Simulation summary

| Crystal | Functional | Remark | ΔETS for permeation (vs. free gas) [eV] | Activation barrier Ea for the physisorbed species to penetrate the sheet [eV] |
|---|---|---|---|---|
| one N2 molecule on free-standing pristine graphene | rev-vdW-DF2 on r2SCAN+rVV10 geometries | r2SCAN+rVV10 missed its lab check on the few such cases measured; bonds of the sheet break open; the gas bonds to the opening on its way, and may stay there; partly strain, at r2SCAN+rVV10's lattice constant | 7.26 | 7.37 |